First-principles data

When fluorine substituting for oxygen in amorphous indium zinc oxide with In:Zn = 1:1 (averaged across sites) is calculated with HSE06 (relaxed in HSE06) (remark: a learned potential made the glass; not checked against measurements; the sites that gave a value needn't be typical), the reaction energy of filling the O vacancy (negative if favourable) (from ½F2, charge 0 when empty and +1 when filled, Fermi level at the conduction band minimum) is -4.48 eV.